| crystal | symmetry | case | functional | remark | result |
|---|---|---|---|---|---|
| FeIr7 | Fm-3m | - | r²SCAN | not the ground state | spin polarization near the Fermi level -0.82 %; maximum atom-resolved spin moment 3.502 Bohr magnetons |
| MnSb2 (manganese diantimonide) | I4/mcm | - | HISS | doubtful | spin polarization near the Fermi level 6.54 % |
| C1 Cr2 N2 Ti1 | P3m1 | - | r2SCAN+rVV10 | - | spin polarization near the Fermi level -46.74 %; maximum atom-resolved spin moment 0.326 Bohr magnetons |
| Au2 Cr1 O2 | P-3m1 | +0.5% biaxial strain in the (0001) plane | r²SCAN | - | spin polarization near the Fermi level 85.33 %; maximum atom-resolved spin moment 2.425 Bohr magnetons; strain-induced change in total energy 0.583 meV per atom; direction-averaged in-plane stress σ_ip (positive for tension) 1.442 GPa |
| Ag1 Ni7 | Fm-3m | on the lattice of Pd7Ag | LDA | - | spin polarization near the Fermi level -83.42 %; maximum atom-resolved spin moment 0.718 Bohr magnetons |
| Al1 Fe2 Mn4 Pb1 | I4/mmm | - | GGA-PBEsol | - | spin polarization near the Fermi level 4.67 %; arithmetic mean of the Voigt and Reuss shear moduli 72.31 GPa; Hill Young's modulus E_H 186.1 GPa; highest phonon frequency at q = 0 for the cell used in the calculation 350.8 1/cm; maximum atom-resolved spin moment 2.205 Bohr magnetons; enthalpy of mixing ΔH_mix from the P4/mmm end members Mn2FePb and Mn2FeAl 64.04 meV per atom |
| O3 V1 | R-3m | - | r²SCAN | - | spin polarization near the Fermi level -94.03 % |
| Co1 In2 Sc3 | P4/mmm | +1.2% biaxial strain in the (110) plane | r²SCAN | doubtful | spin polarization near the Fermi level 8.15 % |
| Mg1 Ni1 Pt1 Zn1 | F-43m | on the lattice of MgIrPtZn | rMS-RPBEl | - | spin polarization near the Fermi level 12.78 %; maximum atom-resolved spin moment 0.370 Bohr magnetons |
| Pb2Fe2OS2F2 | I4/mmm | at 4 GPa | r²SCAN | doubtful: two programs disagree under PBEsol | spin polarization near the Fermi level -99.00 % |
| FeNbF6 | Fm-3m | -1% biaxial strain in the (001) plane | r²SCAN | - | spin polarization near the Fermi level -100 % |
| K2HfRuO6 | Fm-3m | - | HSE06 | - | spin polarization near the Fermi level 99.99 %; maximum atom-resolved spin moment 1.300 Bohr magnetons |
| Ir1 Ni4 Pt1 Ru2 Si4 | I4mm | - | HSE06 | - | spin polarization near the Fermi level -44.23 %; maximum atom-resolved spin moment 1.105 Bohr magnetons |
| CaCuF6 | R-3 | -0.8% biaxial strain in the (0001) plane | GGA-PBEsol | - | spin polarization near the Fermi level 99.97 %; maximum atom-resolved spin moment 0.520 Bohr magnetons; strain-induced change in total energy 0.069 meV per atom; direction-averaged in-plane stress σ_ip (positive for tension) -0.206 GPa |
| CrPb2 | P6422 | - | GGA-PBEsol | - | spin polarization near the Fermi level -3.47 %; maximum atom-resolved spin moment 3.787 Bohr magnetons |
| ErFe2Si2 | I4/mmm | +1% biaxial strain in the (001) plane | rev-vdW-DF2+U | - | spin polarization near the Fermi level 5.06 %; maximum atom-resolved spin moment 2.982 Bohr magnetons |